crystal	space group	case	method	remark	result
gaseous ZrCl4(NMe3)	-	name: tetrachloro(trimethylamine)zirconium	G0W0@ωB97X-D3(BJ)//ωB97X-D3(BJ)	not checked against measurements	binding energy of occupied level 13, counted from the highest, with levels of like energy grouped 21.0 eV; binding energy of occupied level 14, counted from the highest, with levels of like energy grouped 23.9 eV; binding energy of occupied level 15, counted from the highest, with levels of like energy grouped 24.0 eV; binding energy of occupied level 16, counted from the highest, with levels of like energy grouped 24.4 eV; binding energy of occupied level 17, counted from the highest, with levels of like energy grouped 29.9 eV; binding energy of occupied level 18, counted from the highest, with levels of like energy grouped 38.4 eV
diamond-cubic germanium	Fd$\bar{3}$m	substitutional cerium	HSE06 hybrid DFT	an unsure finite-size correction; a charge may not be stable; not converged with the cell's size; this method missed its lab check on levels	zero-phonon transition energy for electron capture by the q = 0 defect 0.51 eV; reorganisation energy λ for electron capture by a centre of charge 0 0.27 eV; average vibrational quantum for electron capture by a centre of charge 0 15 meV; HR factor S, lower limit (e⁻ capture, charge state 0) 17.9; classical barrier for nonradiative electron capture in the 0 charge state 0.05 eV
zinc-blende ZnS	-	substitutional aluminum impurity at the zinc site next to hydrogen at an interstitial site, in its lowest form at each charge	DD-r2SCAN	the pair may not be bound; not checked against measurements	relaxation volume in charge state +2 with the Fermi level at the valence band maximum 18.3 Å3; relaxation volume ΔV$_{rel}$ of the +2 charge state, Fermi energy at the conduction band edge 38.1 Å3; lowest (most negative or least positive) strain derivative of the formation energy among defect orientations, (001) biaxial tension, charge state +2, Fermi level at the valence band maximum -86 meV/%; upper bound over defect orientations of the formation energy change per unit tensile biaxial strain in the (001) plane, charge +2, Fermi level at VBM -67 meV/%; strain derivative of the defect formation energy for uniaxial stress along [110] (tensile strain positive), charge state +2, E$_F$ at the VBM, minimum over defect orientations -59 meV/%; max ∂E$_{form}$/∂ε for [110] uniaxial stress, tension positive, maximum taken over orientations, charge state q = +2, ε$_F$ = VBM -28 meV/%
hydrogen-passivated Si$_{0.5}$Ge$_{0.5}$(100)-2×1 surface with a single H bonded to every dimer atom	-	etch step (*Ge)2(*GeH)SiH + HCl(g) → (*Ge)(*GeH)SiHCl + *GeH (HCl breaking the Si-Ge back bond), at the Si that starts bonded to H at 1.49, Ge at 2.38, Ge at 2.39 and Ge at 2.45 Å, whose 2.38 Å bond breaks, 1.22 nm² cell	r2SCAN+rVV10	not checked against measurements; one random arrangement of the alloy	adsorption energy E$_{ads}$ before reaction (negative = exothermic) -0.20 eV; reaction energy ΔE$_r$ (product relative to isolated reactants) -0.04 eV; reaction energy at the most favourable site found (product relative to separated reactants) -0.20 eV